According to PBEsol, mixed H/Sb-terminated Si(111) (H:Sb = 2:1) (remark: counted from the hydrogen-terminated face) has an additional surface stress of -0.466 N/m.